First-principles data

r2SCAN+rVV10 run on Hf2SnTe2 in R-3m finished: spin polarisation of the current, negative for the minority spin = 0.0 %
r2SCAN+rVV10 run on Li4Mg3In4Cl14 in Cmmm finished: density = 3.03 g/cm³, energy above competing phases = 40 meV/atom, cohesive energy = 3.40 eV/atom
r2SCAN+rVV10 run on CdAlCl4 in C2/m finished: volume = 28.7 Å³/atom
Boltzmann equation in PBEsol run on ThNF (thorium nitride fluoride) in R-3m, temperature: 300 finished: mean lattice thermal conductivity at 300 K by the Boltzmann equation in PBEsol = 8.71 W/(m K)
r²SCAN run on Sr2TaReO6 in Fm-3m finished: largest atomic moment = 1.04 μB, magnetisation = 0.18 T, size of the spin polarisation at Fermi level = 100 %, lead of parallel spins over the best other order = 118 meV per magnetic atom
anisotropic Eliashberg theory in PBEsol run on Ra2Pd2Ag in Immm finished: superconducting temperature by anisotropic Eliashberg theory = 0.0 K
HSE run on K2TiMoO6 in R3m finished: calculated band gap = 3.22 eV
r²SCAN run on Ru3Rh3Ge8 in I-4 finished: energy above competing phases = 38 meV/atom, states at Fermi level = 0.41 per eV per atom
HSE run on Y(OH)2Br in P21/m finished: calculated band gap = 5.15 eV
r²SCAN run on Bi2Te in P-3m1 finished: plasmonic quality −ε1/ε2 at 250 nm = 1.30, reflectance at 250 nm = 61 %, transmittance of daylight through a film 10 nm thick = 8 %, contrast of the reflectance between polarisations at 250 nm = 4 points
r²SCAN run on TiCrSi4 in F222 finished: formation energy = -0.31 eV/atom
PBEsol, harmonic run on Li6BaZn2 in P-3m1, element: Ba finished: lowest optical phonon at Γ (negative if imaginary) by PBEsol = 37 cm⁻¹, highest phonon at Γ without the LO shift by PBEsol = 389 cm⁻¹, lowest phonon among the waves that double the cell (negative if imaginary) by PBEsol = -6 cm⁻¹, top of the phonon spectrum by PBEsol = 404 cm⁻¹
r²SCAN run on La2Yb in P-3m1 finished: density = 6.68 g/cm³, cohesive energy = 3.29 eV/atom, states at Fermi level = 1.31 per eV per atom
anisotropic Eliashberg theory in PBEsol run on CaAlSiH in P4/nmm finished: superconducting temperature by anisotropic Eliashberg theory = 0.0 K
r²SCAN run on Ca3Rh(CN)3 in P63/m, temperature: 300 finished: lattice thermal conductivity in its best direction at 300 K by the Boltzmann equation in r2SCAN = 2.54 W/(m K), lattice thermal conductivity in its worst direction at 300 K by the Boltzmann equation in r2SCAN = 1.45 W/(m K), ratio of the best direction's lattice thermal conductivity to the worst's at 300 K by the Boltzmann equation in r2SCAN = 1.75, mean lattice thermal conductivity with one isotope of each element at 300 K by the Boltzmann equation in r2SCAN = 1.82 W/(m K), share of the lattice thermal conductivity that is tunnelling between modes in r2SCAN at 300 K = 18 %, share of the heat-carrying phonons' scattering that is by four-phonon collisions at 300 K by the Boltzmann equation in r2SCAN = 28 %
GGA-PBEsol run on Pt4BeZn2 in P4/mmm finished: resistivity at 300 K of a square wire 8 nm wide = 17.9 μΩ cm
r²SCAN run on Os2Au3Al3 in P4/mmm finished: formation energy = -0.38 eV/atom
GGA-PBEsol run on Y3MgRu2 in P4/mmm finished: rise of the phonon-limited resistivity with temperature at 300 K = 0.35 % per K
r2SCAN+rVV10 run on LiC2H in P21/m (remark: without LO-TO splitting) finished: highest zone-center phonon = 3389 cm-1
r²SCAN run on ScSbO3 in Pnma finished: density = 5.55 g/cm³, energy above competing phases = 154 meV/atom, cohesive energy = 5.50 eV/atom
Boltzmann equation in PET-MAD, on a structure that the potential relaxed and DFT didn't run on RbCdSb in P213, temperature: 300 finished: share of the lattice thermal conductivity that is tunnelling between modes at 300 K by the Boltzmann equation in a learned potential = 18 %, share of the heat-carrying phonons' scattering that is by four-phonon collisions at 300 K by the Boltzmann equation in a learned potential = 8 %, free path beyond which half of the heat is carried at 300 K by the Boltzmann equation in a learned potential = 10.2 nm
GGA-PBE run on BaLaIn2 in Cmmm finished: volume = 34.5 Å³/atom
r²SCAN run on Co2GeO6 in C2/m finished: largest atomic moment = 0.69 μB, magnetisation = 0.00 T, lead of parallel spins over the best other order = -17.9 meV per magnetic atom
r²SCAN run on WReAl in P4/nmm finished: density = 14.77 g/cm³, energy above competing phases = 172 meV/atom, cohesive energy = 6.46 eV/atom, states at Fermi level = 0.46 per eV per atom